Calculated properties

Within r²SCAN, orthorhombic AlCCl<sub>2</sub>NS (space group Pmc2<sub>1</sub>, no. 26) is found to have an optical dielectric constant of 3.29.